Calculated properties

1. monoclinic ZrO2 [#14], Ni substituting for Zr (Ni_Zr), charge 0, spin 1, about C1 symmetry, nucleus: Ni with 6 O at 1.86 to 2.18 Å, part of the defect and with the most spin: DD-PBE0 on HSE06 geometries (remark: not checked against measurements; a lower, rearranged state exists) nickel-61 quadrupolar coupling constant CQ -29.9 MHz